Compound  Symmetry  Functional  Volume [A^3/atom]
SrGe2IBr5  Cm  rev-vdW-DF2  33.3
NiAu2Sb6  P-31m  r2SCAN meta-GGA  24.8
Sr4Cu4SOSe2F4  I4mm  DFT (PBEsol)  16.3
Sc3Ru2Co  P4/mmm  r2SCAN meta-GGA  15.8
LaPdZnGe2  I-4m2  r2SCAN meta-GGA  19.3
Cr2MoAu12  I4/m  PET-OMat-S (machine-learned potential)  17.3
HfTi2Pt2NiAl3  Amm2  DFT (PBEsol)  15.5
FeCoNi3  R3m  DFT (PBEsol)  10.5